Computed values

amorphous 73ZnO–20WO3–7SiO2 (mol%) | r2SCAN (remark: a learned potential made the glass) | static dielectric constant 14.4
amorphous Ge28As22Sb5Se45 | r²SCAN with HSE06's shift (remark: a learned potential made the glass) | refractive index at a wavelength of 1550 nm 3.213
a-Al0.5Si0.5O1.453N0.198 | r2SCAN (remark: a learned potential made the glass) | static dielectric constant 6.69
amorphous 95SiO2–5TiO2 (mol%) | r2SCAN (remark: a learned potential made the glass) | form. energy -2.934 eV per atom
a-Si0.95B0.05O0.573N0.935 | r²SCAN with HSE06's shift (remark: a learned potential made the glass) | calculated Tauc optical gap 5.13 eV | refractive index at a wavelength of 633 nm 1.831
amorphous Zr50W22B17Mo11 alloy | r2SCAN (remark: a learned potential made the glass) | density ρ 9.078 g/cc | CN_avg 11.9 | bond length averaged over all bonds 2.942 Å | energy of formation from the elements 0.0346 eV per atom
a-C65B30N5 (2.657 g/cc) | r²SCAN+rVV10 (remark: a learned potential made the glass) | tensile modulus 374 GPa | CN_avg 3.56 | bond length averaged over all bonds 1.535 Å | energy of formation from the elements 0.361 eV per atom | pressure 8.9 GPa
a-B54N46 (2.927 g/cc) | r²SCAN with HSE06's shift (remark: a learned potential made the glass; this method failed a lab check: refractive index) | refractive index at a wavelength of 633 nm 2.362
a-W53Zr30B10N7 | r2SCAN (remark: a learned potential made the glass) | density ρ 12.73 g/cc | CN_avg 11.8 | bond length averaged over all bonds 2.875 Å | energy of formation from the elements -0.00500 eV per atom
a-Si20Ge10S70 | a learned potential | density ρ 1.786 g/cc | total atomic number density 30.46 atoms/nm³ | ⟨CN⟩ 2.613
amorphous Ti70Cu23Mg7 alloy | r2SCAN (remark: a learned potential made the glass) | density ρ 5.113 g/cc | CN_avg 12.2 | bond length averaged over all bonds 2.834 Å | energy of formation from the elements 0.0843 eV per atom
amorphous Fe70B25Co5 alloy | r2SCAN (remark: a learned potential made the glass) | density ρ 7.295 g/cc | CN_avg 12.1 | bond length averaged over all bonds 2.441 Å | energy of formation from the elements 0.00528 eV per atom
amorphous C95B5 at 3.159 g/cm³ | r²SCAN+rVV10 (remark: a learned potential made the glass) | tensile modulus 769 GPa | CN_avg 3.84 | bond length averaged over all bonds 1.545 Å | energy of formation from the elements 0.562 eV per atom | pressure 6.1 GPa
a-H50Si18N17B15 (2.153 g/cc) | r²SCAN with HSE06's shift (remark: a learned potential made the glass; this method failed a lab check: refractive index) | refractive index at a wavelength of 633 nm 2.226
amorphous Ge40As20S40 | HSE06 (remark: a learned potential made the glass) | calculated bandgap without tail states 1.90 eV
a-Ge35Se65 | r²SCAN with HSE06's shift (remark: a learned potential made the glass; this method failed a lab check: Tauc gap, between like materials) | calculated Tauc optical gap 1.35 eV